| crystal | system | functional | remark | result |
|---|---|---|---|---|
| OH-containing amorphous SiO2 (OH/Si molar ratio 1/6, cell composition Si36O75H6) | reaction Si-O + NH3 → Si-NH2 + H-O of one molecule with one Si-O bond, single 1.64 Å bond picked for low TS energy, attacked Si 4-fold coordinated by O, leaving O 2-fold coordinated by Si, bond angle at that O 120° | r2SCAN+rVV10 | not checked against measurements; the glass is a bond-switching model | reactant complex energy with respect to the isolated molecule and the empty glass -0.59 eV |
| HBr adsorbed on hydroxylated β-Ga2O3(010) with 5.8 terminal OH and 5.8 bridging OH per nm² | molecular adsorption, coverage 0.73 nm⁻² | ωB97M-V//r2SCAN+rVV10 | not checked against measurements; at best metastable, as a reacted form is lower in r2SCAN+rVV10 | adsorption energy, negative when adsorption is favourable -0.36 eV |
| the aqueous cleavage of the Si-N bond of Si(OH)3-NHSiH3 (a cluster model of silicon nitride) by HF2⁻ | 3 further explicit waters, etchant at 1 mol/L, an alternative to the lowest path found, associative path | ωB97M-V/C-PCM//B3LYP-D4 | this method missed its lab check; ωB97M-V's Si-N barriers are far below those from measured etch rates | Gibbs free energy barrier at 25 °C (largest rise from the reactants or any preceding minimum) 67.0 kJ/mol |
| AlN(0001), with NH2 on three in four of the top Al atoms and NH3 on the rest | MoF6 adsorbed, 1.00 nm² cell | HSE06-D3(BJ)//r2SCAN+rVV10 | not checked against measurements; includes a surface proton's move; the polar slab has an unscreened field | molecular ΔE_ads (negative for binding) -1.60 eV |